Calculated properties

Compound & Symmetry & Functional & Result \\
\hline
NaSrFe2O6 & Fm-3m & r2SCAN & E$_{hull}$ (compound itself excluded from the hull) 72 meV per atom \\
RuSbO4 & I41md & r2SCAN & E$_{hull}$ (compound itself excluded from the hull) -8 meV per atom \\
KSb2Cl7 & Ima2 & r2SCAN+rVV10 & E$_{hull}$ (compound itself excluded from the hull) 32 meV per atom \\
BaIrAl4Si2 & P4/mmm & PBE & E$_{hull}$ (compound itself excluded from the hull) -41 meV per atom \\
Y$_3$CI$_3$ & P$\bar{3}$1m, trigonal & r2SCAN & E$_{hull}$ (compound itself excluded from the hull) 51 meV per atom \\
MnNa$_2$H$_2$O & Cc, monoclinic & r2SCAN & E$_{hull}$ (compound itself excluded from the hull) 22 meV per atom \\
Y$_4$LaN$_5$ & R$\bar{3}$m, rhombohedral & r2SCAN & E$_{hull}$ (compound itself excluded from the hull) 29 meV per atom \\
Pd$_{13}$Mn$_5$Ge$_2$ & Amm2, orthorhombic & PBE & E$_{hull}$ (compound itself excluded from the hull) 5 meV per atom \\
Co$_2$CaB$_2$ & I4/mmm, tetragonal & r2SCAN & E$_{hull}$ (compound itself excluded from the hull) -15 meV per atom; N(E$_F$) 0.16 per eV per atom \\
Mn$_2$Cu$_3$Ag$_3$O$_{10}$ & P$\bar{1}$, triclinic & r2SCAN+U & E$_{hull}$ (compound itself excluded from the hull) 30 meV per atom; N(E$_F$) 0.01 per eV per atom \\
ZnTh$_6$Ge$_2$ & I4/mcm, tetragonal & r2SCAN & E$_{hull}$ (compound itself excluded from the hull) 25 meV per atom \\
trigonal NaMg$_{2}$PCl$_{2}$ & P-3m1 & r2SCAN+rVV10 & E$_{hull}$ (compound itself excluded from the hull) 25 meV per atom \\
BiP$_6$F$_3$ & P$\bar{1}$, triclinic & r2SCAN+rVV10 & E$_{hull}$ (compound itself excluded from the hull) 47 meV per atom; E$_{coh}$ 3.67 eV per atom \\
simple cubic phosphorus & - & r2SCAN+rVV10 & E$_{hull}$ (compound itself excluded from the hull) 107 meV per atom \\
Mg(OH)$_2$·H$_2$O & C2, monoclinic & vdW-DF-cx & E$_{hull}$ (compound itself excluded from the hull) 45 meV per atom \\
Ni2Mn5O12 & P-1 & PBE & E$_{hull}$ (compound itself excluded from the hull) 28 meV per atom \\